PBE0 predicts that SrAl2Se4 in I422 (on the lattice of CaAl2Se4) has a theoretical E_gap of 4.59 eV.
r2SCAN+D3(BJ) predicts that BaGeAs2O8 in C2/m has a formation energy from the elements of -1.93 eV atom⁻¹.
AM05 predicts that NbPtPd4 in P2/m has a D(E) averaged from about 0.4 eV below to about 0.4 eV above E_F of 0.720 states/eV per atom.
MACE-MPA-0 (machine-learned potential) predicts that BeHg2MgTe4 in I-4 has a formation energy from the elements of -0.39 eV atom⁻¹.
r2SCAN+SOC gives CdCuAg4 in C2/m a D(E) averaged from about 0.2 eV below to about 0.2 eV above E_F of 0.262 states/eV per atom.
HSE06 gives CsK2I3 in P-3m1 a theoretical E_gap of 4.81 eV.
MGGAC gives TiOsIrAl in F-43m a hole eff. mass (directional harmonic avg.) of 0.257 mₑ.
PBEsol gives AgHg2TlTe4 in I-42m a formation energy from the elements of -0.10 eV atom⁻¹.
vdW-DF3-opt2 predicts that NbB3 in R-3m has a D(E) averaged from about 0.2 eV below to about 0.2 eV above E_F of 0.419 states/eV per atom.
r2SCAN gives Ba2Ti3MnAs4O2 in Fmmm (remark: doubtful) a cell volume per atom of 20.0 Å3/atom.
vdW-DF-C09 predicts that CsSnH in P21/m has an arithmetic mean of the Voigt and Reuss shear moduli of 6.28 GPa, a VRH-averaged elastic modulus E of 16.41 GPa, a Poisson's ratio (Hill) of 0.306, a polycrystalline longitudinal sound velocity of 2.256 km s⁻¹ and a polycrystalline transverse sound velocity of 1.192 km s⁻¹.
rMS-RPBEl gives Sc2S in P63mc a D(E) averaged from about 0.2 eV below to about 0.2 eV above E_F of 0.944 states/eV per atom.